Computed values

According to transition-state theory on HSE06-D3(BJ)//r2SCAN+rVV10, the reaction Mg-O-H* + AlMe3 → Mg-O-AlMe2* + CH4 (next cycle's ligand exchange; following O-H* + MgCp2 → O-Mg(C5H5)* + CpH and then O-Mg(C5H5)* + H2O → O-Mg(OH)* + CpH; the grafted Mg is bonded to two O and one OH of the surface) on α-cristobalite SiO2(101) with 4.9 single silanols per nm² (1.63 nm² cell) (remark: r2SCAN+rVV10 missed its lab check on barriers; other bonds change too; the reference surface relaxed to a lower form; the starting fragment isn't quite the equation's; the surface rearranged as it relaxed) has a decadic logarithm of the unimolecular rate constant (s⁻¹) for reaction of the adsorbed complex at 100 °C of -2.1, a decadic logarithm of the unimolecular rate constant (s⁻¹) for reaction of the adsorbed complex at 200 °C of 1.0, a decadic logarithm of the unimolecular rate constant (s⁻¹) for reaction of the adsorbed complex at 300 °C of 3.1 and a decadic logarithm of the unimolecular rate constant (s⁻¹) for reaction of the adsorbed complex at 400 °C of 4.5.